Formula & Space group & System & Functional & Result \\
\hline
AuFeOTe & Cmme & - & DFT (PBE) & distance from tellurium to the furthest atom in its first coordination sphere 2.878 Å \\
WMo$_3$Te$_8$ & Pmm2 & under biaxial strain of +1.6% in the (010) plane & rev-vdW-DF2 & distance from tellurium to the furthest atom in its first coordination sphere 2.746 Å; strain along the (010) plane normal -0.839 % \\
Mo$_4$STe$_7$ & Cm & under biaxial strain of +1% in the (001) plane & rev-vdW-DF2 & distance from tellurium to the furthest atom in its first coordination sphere 2.755 Å; strain along the (001) plane normal -0.389 % \\
SnGe$_4$SeTe$_4$ & Cm & under biaxial strain of +1% in the (010) plane & r2SCAN meta-GGA & distance from tellurium to the furthest atom in its first coordination sphere 3.409 Å; strain along the (010) plane normal -0.475 % \\
Mg$_6$SeTe$_5$ & Cmmm & - & r2SCAN meta-GGA & distance from tellurium to the furthest atom in its first coordination sphere 3.176 Å \\
Pb$_8$Se$_7$Te & C2/m & under biaxial strain of -1% in the (100) plane & r2SCAN meta-GGA & distance from tellurium to the furthest atom in its first coordination sphere 3.191 Å; strain along the (100) plane normal 1.034 % \\
BiSbSe$_2$Te & C2/m & uniaxial strain ∥ [001]: -3% & PBE+D3(BJ) & distance from tellurium to the furthest atom in its first coordination sphere 3.186 Å; average Poisson strain 1.069 % \\
ordered InSe0.125S0.125Te0.75 & Cmm2 & +1% uniaxial strain along [001] & DFT (PBE) & distance from tellurium to the furthest atom in its first coordination sphere 2.865 Å; average Poisson strain -0.209 % \\
W2Mo2S3Te5 & Pm & -2.4% biaxial strain in the (001) plane & rev-vdW-DF2 & distance from tellurium to the furthest atom in its first coordination sphere 2.737 Å; strain along the (001) plane normal 1.219 % \\
In$_4$S$_3$Te$_3$ & C2/m & under biaxial strain of -2% in the (100) plane & r2SCAN+rVV10 & distance from tellurium to the furthest atom in its first coordination sphere 3.066 Å; strain along the (100) plane normal 2.001 % \\
Cd$_2$AsPTe$_6$ & Cm & uniaxial strain ∥ [010]: +0.75% & PBE+D3(BJ) & distance from tellurium to the furthest atom in its first coordination sphere 2.580 Å \\
BaAg$_2$ZrTe$_4$ & Cmm2 & P = 2 GPa & DFT (PBE) & distance from tellurium to the furthest atom in its first coordination sphere 2.981 Å; (V − V$_0$)/V$_0$ -8.544 % \\
Cd5HgSe3Te3 & Cm & +1% uniaxial strain along [100] & DFT (PBEsol) & distance from tellurium to the furthest atom in its first coordination sphere 2.817 Å; average Poisson strain -0.364 % \\
Cd$_2$SeTe & Cm & under biaxial strain of -1% in the (001) plane & DFT (PBEsol) & distance from tellurium to the furthest atom in its first coordination sphere 2.801 Å; strain along the (001) plane normal 0.854 % \\
Cd$_6$S$_3$Se$_2$Te & Cm & uniaxial strain ∥ [010]: +1.6% & DFT (PBEsol) & distance from tellurium to the furthest atom in its first coordination sphere 2.791 Å; average Poisson strain -0.584 % \\
BaTeSe & Fmmm & under biaxial strain of +0.5% in the (010) plane & DFT (PBEsol) & distance from tellurium to the furthest atom in its first coordination sphere 2.762 Å; strain along the (010) plane normal -0.184 % \\